First-principles data

Within RPBE at r2SCAN's lattice, O in an interstitial position neighboring substitutional Se (O_i–Se_Si) in Si (Cs geometry, charge q = +2) is found to have a mean distance from O to 2 Si neighbours (for the defect's O, 64-site cell, one k-point) of 1.631 Å.
Within RPBE at r2SCAN's lattice, N-site O neighboring Si-site Ge (ON–GeSi) in β-Si3N4 (P63/m, No. 176) (Cs geometry, charge q = -1) is found to have a mean distance from O to 2 Si neighbours (for the defect's O) of 1.645 Å.
O in an interstitial position neighboring C-site F (O_i–F_C) in 4H-SiC (4H polytype, charge state +1, point group Cs) was studied in DFT-r2SCAN, where its mean distance from O to 2 Si neighbours (for the defect's O) equals 1.636 Å, its mean distance from F to 2 Si neighbours (for the defect's F) equals 1.747 Å and its net spin moment equals 0 μB.